DFT results

crystal & case & theory & remark & electronic reaction energy [eV] & reaction free energy with each gas at 1 bar (200 °C) [eV] & reaction free energy with each gas at 1 bar (300 °C) [eV] & reaction free energy with each gas at 1 bar (400 °C) [eV] \\
\hline
the reaction Ni(EtCp)2(g) + 28 H2O(g) → Ni(s) + 14 CO2(g) + 37 H2(g) & - & optB88-vdW//rev-vdW-DF2 & this method missed its lab check, putting depositions too far uphill & 11.15 & -6.39 & -8.68 & -11.07 \\
the reaction Ir(CH2CHCH2)3(g) + 3/2 CH3OH(g) → Ir(s) + 3 CH3CHCH2(g) + 3/2 HCHO(g) & - & optB88-vdW//rev-vdW-DF2 & this method missed its lab check, putting depositions too far uphill & -0.62 & -2.59 & -2.96 & -3.32 \\
reaction 2 NiCp2(g) + 3 [Al(CH3)2Cl]2(g) + 31/6 H2(g) → Ni2Al3(s) + 3 Al(CH3)Cl2(g) + 4 CpH(g) + 2/3 C2H4(g) + 23/3 CH4(g) & - & r2SCAN+rVV10//rev-vdW-DF2 & this method missed its lab check, putting depositions too far uphill & -4.16 & -6.80 & -7.46 & -8.08 \\
net reaction Rh(CH$_2$CHCH$_2$)$_3$ (gas) + 17/2 O$_3$ (gas) ⟶ Rh (solid) + 9 CO$_2$ (gas) + 15/2 H$_2$O (gas) & - & rev-vdW-DF2 & this method missed its lab check, putting depositions too far uphill & -65.59 & -69.79 & -70.75 & -71.69 \\
reaction CoCp(CO)2(g) + 1/2 CH3CH(CH3)OH(g) → Co(s) + CpH(g) + 1/2 CH3C(CH3)O(g) + 2 CO(g) & - & RPBE//rev-vdW-DF2 & this method missed its lab check, putting depositions too far uphill & 1.78 & 0.15 & -0.15 & -0.45 \\
reaction Cu(hfac)2(g) + H2(g) → Cu(s) + 2 Hhfac(g) & Hhfac: hexafluoroacetylacetone (enol), hfac: hexafluoroacetylacetonate & r2SCAN+rVV10//rev-vdW-DF2 & this method missed its lab check, putting depositions too far uphill & -0.79 & -0.92 & -0.98 & -1.03 \\
reaction 1/2 [ScCl3]2(g) + 5/2 SiH2Cl2(g) → ScSi(s) + 3/2 SiHCl3(g) + 7/2 HCl(g) & - & rev-vdW-DF2 & this method missed its lab check, putting depositions too far uphill & 3.73 & 2.67 & 2.46 & 2.25 \\
the reaction Ni(CO)4(g) + 2 Al(CH3)2Cl(g) → NiAl(s) + Al(CH3)Cl2(g) + 4 CO(g) + 3 CH3(g) & - & rev-vdW-DF2 & this method missed its lab check, putting depositions too far uphill & 7.09 & 3.49 & 2.83 & 2.18 \\
reaction 2 MoOCl4(g) + 21/2 SiH2Cl2(g) → MoSi2(s) + MoO2Cl2(g) + 3/2 SiCl4(g) + 7 SiHCl3(g) + 7 H2(g) & - & rev-vdW-DF2 & this method missed its lab check, putting depositions too far uphill & -5.69 & -7.41 & -7.71 & -8.02 \\
the reaction TiCpCl3(g) + 7/6 Si3H8(g) → TiSi2(s) + 3/2 SiCl2(g) + 5/2 C2H2(g) + 14/3 H2(g) & - & rev-vdW-DF2 & this method missed its lab check, putting depositions too far uphill & 7.55 & 3.06 & 2.23 & 1.39 \\
overall reaction 5 TiF$_4$(g) + 32 SiHCl$_3$(g) → Ti$_5$Si$_3$(s) + 9 SiCl$_4$(g) + 20 SiCl$_3$F(g) + 16 H$_2$(g) & - & r2SCAN+rVV10//rev-vdW-DF2 & this method missed its lab check, putting depositions too far uphill & -3.50 & -6.20 & -6.65 & -7.13 \\
reaction CoCp2(g) + 2 SiH3CH3(g) → CoSi2(s) + 6 C2H2(g) + 5 H2(g) & - & r2SCAN+rVV10//rev-vdW-DF2 & this method missed its lab check, putting depositions too far uphill & 13.52 & 7.28 & 6.17 & 5.05 \\